Within hybrid DFT (HSE06), RuCu (P4mm) is found to have a N(E) within ~0.2 eV of E_F of 0.615 states/eV per atom. tantalum zirconium vanadium nitride (Ta2ZrV2N5) (P3m1) (on the lattice of Ta2NbV2N5) was studied in WC, where its N(E) within ~0.2 eV of E_F equals 0.247 states/eV per atom. barium yttrium sulfide (BaY2S3) (P-3m1) was studied in DFT-PBEsol, where its N(E) within ~0.2 eV of E_F equals 0.370 states/eV per atom, its VRH shear modulus G equals 45.79 GPa, its Hill-averaged Young's modulus equals 115.3 GPa, its second-order elastic constant C11 equals 133.9 GPa, its second-order elastic constant C12 equals 38.15 GPa and its second-order elastic constant C13 equals 62.13 GPa. Within r2SCAN+SOC, Mo3Rh intermetallic (P6_3/mmc) (on the lattice of Ru3Rh) is found to have a N(E) within ~0.2 eV of E_F of 1.122 states/eV per atom. Within LDA (VWN), InNi2Sn intermetallic (P4/mmm) (on the lattice of PdNi2Sn) is found to have a N(E) within ~0.2 eV of E_F of 0.453 states/eV per atom, a ⟨v_F⟩ of 5.963 10⁵ m/s and a maximum site-projected spin moment of 0.000 μB. MoVS2Se2 (P3m1) (at 2 GPa) was studied in DFT (r2SCAN), where its N(E) within ~0.2 eV of E_F equals 0.151 states/eV per atom, its spin polarization around the Fermi energy equals -64.22 % and its maximum site-projected spin moment equals 1.008 μB. Within BEEF-vdW, P2Te (P2_1/m) (on the lattice of P2Se) is found to have a N(E) within ~0.2 eV of E_F of 0.216 states/eV per atom. CoPt3Al4 intermetallic (R3) (at 6 GPa) was studied in r2SCAN-L, where its N(E) within ~0.2 eV of E_F equals 0.592 states/eV per atom. Within hybrid DFT (HSE06), MoPt4 (I4/m) (-1% biaxial strain in the (001) plane) is found to have a N(E) within ~0.2 eV of E_F of 0.659 states/eV per atom, a strain energy of 3.951 meV per atom and a mean in-plane normal stress in the tension-positive convention of -4.128 GPa. Within r2SCAN+rVV10, TaNi (P4/mmm) is found to have a N(E) within ~0.2 eV of E_F of 0.905 states/eV per atom and a ⟨v_F⟩ of 4.603 10⁵ m/s. Within optB88-vdW, La3In2Ga intermetallic (P-3m1) is found to have a N(E) within ~0.2 eV of E_F of 0.627 states/eV per atom. Hf2TaSe4Te2 (P3m1) (-1% uniaxial strain along [1-100]) was studied in vdW-DF-cx, where its N(E) within ~0.2 eV of E_F equals 0.380 states/eV per atom.